Compound	Space group	Case	Theory	Result
Ag6 Ba1 Sr2(101̄0) surface	P6/mmm	14.2 Å thick film	PET-OMat-S (machine-learned potential)	surface energy 0.57 J/m²
Au1 Ni1 Y1(001) surface	P2₁/c	10.3 Å thick film	LDA	work function 3.82 eV